DFT results

Calculations on V_Si near the HfSiO4/Si(001) interface (8.6 Å into the Si from interface 1, the upper (001) face of Si against HfSiO4, at a site bonded to 4 Si) with TASK (remark: one site in one model; shallow levels aren't counted; the defect moves or rebonds away from this site) yield a stable charge with the Fermi level at the VBM of Si of 0.00 e and a stable charge with the Fermi level at the CBM of Si of -2 e.

With TASK, we obtain for La_Si in the vicinity of the Si4O5N2/Si(001) interface (1.5 Å into the amorphous Si4O5N2 from interface 2, at a site bonded to 1 N + 3 O) (remark: one site in one model; shallow levels aren't counted) a stable charge with the Fermi level at the VBM of Si of 0.00 e and a stable charge with the Fermi level at the CBM of Si of -1 e.